Calculated properties

[r2SCAN meta-GGA] Cr1 V2 W1 in Fm-3m, cubic: states at the Fermi level = 0.70 per eV per atom
[r2SCAN meta-GGA] Nb6 Ta1 W1 in Amm2, orthorhombic: states at the Fermi level = 1.16 per eV per atom
[r2SCAN meta-GGA] Fr2KZnF6 in Fm-3m: states at the Fermi level = 0.88 per eV per atom
[r2SCAN meta-GGA] Ga3 Pt1 Rh2 Sc3 in P-62m, hexagonal: states at the Fermi level = 0.64 per eV per atom
[r2SCAN meta-GGA] Al1 La1 Pd1 in Pnma, orthorhombic: states at the Fermi level = 0.30 per eV per atom
[r2SCAN meta-GGA] NiAs-type iron mononitride: states at the Fermi level = 0.26 per eV per atom
[r2SCAN meta-GGA] B2 Ir1 Pd3 in Pm, monoclinic: states at the Fermi level = 0.24 per eV per atom
[r2SCAN meta-GGA] O6 Pd1 Ru2 in P321, trigonal: states at the Fermi level = 0.33 per eV per atom
[r2SCAN meta-GGA] Al1 Sc3 Zn8 in R3m, rhombohedral: states at the Fermi level = 0.53 per eV per atom
[r2SCAN meta-GGA] Ge2 La3 Pd1 in Pnma, orthorhombic: states at the Fermi level = 0.37 per eV per atom
[r²SCAN+rVV10] SrCaNiGa in R3m: states at the Fermi level = 0.85 per eV per atom
[r2SCAN meta-GGA] Ag3 Pd12 Ti1 in P4/mmm, tetragonal: states at the Fermi level = 0.98 per eV per atom
[r²SCAN+rVV10] Pa2 Pu1 Rb3 Te6 in C2/m, monoclinic: states at the Fermi level = 0.41 per eV per atom
[r2SCAN meta-GGA] Ba1 Mg7 Zn5 in Imm2, orthorhombic: states at the Fermi level = 0.34 per eV per atom
[r2SCAN meta-GGA] Co1 Ir1 Nb1 in P6₃/mmc, hexagonal: states at the Fermi level = 0.54 per eV per atom
[r2SCAN meta-GGA] NbRuIrZn in F-43m: states at the Fermi level = 0.054 per eV per atom